Simulation summary

## In$_{15}$Cd$_8$RhGe$_8$As$_{32}$ in #1
HSE06 results
calculated E$_g$: 0.31 eV

## Co$_{21}$Ti$_2$B$_6$ in #225
r2SCAN results
calculated E$_g$: 0.00 eV